Simulation summary

Task: estimate the r2SCAN+rVV10 result for Ba7Sb3O2 (I4/mmm, tetragonal).
Answer: net magnetic moment 0.0 μB per atom

Q: What does HSE06 give for DyErCu2O2Se2 (P4mm) (remark: 4f levels left out)?
A: The theoretical least direct gap is 2.37 eV.

Task: estimate the r2SCAN result for Rh5Zn6Ga (Immm, orthorhombic).
Answer: field gradient Vzz (Ga) 7.85 ×10²¹ V/m², field gradient's asymmetry (Ga) 0.44, quadrupole coupling size (Ga) 32.5 MHz and highest NQR line (Ga) 16.7 MHz

Q: What does r2SCAN give for La3NiAl3Ge2 (P-62m)?
A: The plasma frequency is 2.16 eV, the rms Fermi velocity is 3.07 ×10⁵ m/s, the resistivity times mean free path is 35.1 ×10⁻¹⁶ Ω m², the lowest plasma frequency is 2.10 eV, the highest plasma frequency is 2.28 eV and the resistivity times mean free path along best axis is 31.2 ×10⁻¹⁶ Ω m².